{"formula": "(0001)-oriented α-quartz (SiO2) with 9.7 × 10¹⁴ geminal surface hydroxyls per cm²", "case": "etch step (*O)Si(OH)3 + H2O(g) + NH3(g) → *OH + NH3(g) + Si(OH)4(g) (H2O breaking the last Si-O back bond, with NH3 as the proton's relay; once the site has reacted with 1 H2O), 1.44 nm² surface cell", "xc": "HSE06-D3(BJ)//r2SCAN+rVV10", "calculated gap of the thin slab with its surface states (before the step) [eV]": 7.48, "highest occupied level of the slab (before the step, relative to vacuum) [eV]": -8.87, "lowest unoccupied level of the slab (before the step, relative to vacuum) [eV]": -1.38}
{"formula": "Si(110), with one H on each top Si atom", "case": "etch step (*Si)(*SiH)2SiH + HBr(g) → (*SiH)2SiHBr + *SiH (HBr breaking the Si-Si back bond), 1.25 nm² cell", "xc": "r2SCAN+rVV10", "remark": "its k-points omit Γ, so the gap may be too wide", "calculated gap of the thin slab with its surface states (before the step) [eV]": 2.07, "calculated gap of the thin slab with its surface states (at the transition state) [eV]": 1.77, "calculated gap of the thin slab with its surface states (with the products adsorbed) [eV]": 2.11}
{"formula": "β-Si3N4(0001) (clean surface)", "case": "etch step SF4(g) → 3 F (each on 1 Si) + SF (on 1 N), with the surface's Si-N parted (SF4 breaking its S-F bond), 1.50 nm² surface cell", "xc": "HSE06-D3(BJ)//r2SCAN+rVV10", "remark": "the surface is metastable, as it has a lower form", "calculated gap of the thin slab with its surface states (before the step) [eV]": 3.77, "highest occupied level of the slab (before the step, relative to vacuum) [eV]": -6.76, "lowest unoccupied level of the slab (before the step, relative to vacuum) [eV]": -2.99, "calculated gap of the thin slab with its surface states (with the products adsorbed) [eV]": 1.62}
{"formula": "F-Ge(111) surface with each top Ge atom singly terminated", "case": "etch step (*Ge)3GeF + HF(g) → (*Ge)2GeF2 + *GeH (HF breaking the Ge-Ge back bond), 1.25 nm² surface cell", "xc": "HSE06-D3(BJ)//r2SCAN+rVV10", "remark": "its k-points omit Γ, so the gap may be too wide", "calculated gap of the thin slab with its surface states (at the transition state) [eV]": 1.73, "calculated gap of the thin slab with its surface states (with the products adsorbed) [eV]": 1.73}